DFT results

According to r2SCAN+rVV10, a Si atom (in H8NSi3; bonded to 3 H and N; Si-N 1.78 Å) of reacted trisilylamine (split into H8NSi3 (on Ga and O) and H (on Ga)) on bare β-Ga2O3(010) (coverage 0.73 per nm²) (remark: the surface is metastable, as it has a lower form; other products may be lower) has a shortest bond length Si-H of 1.47 Å, a longest bond length Si-H of 1.50 Å and a height above the adsorbate-free surface's top heavy atom of 2.2 Å.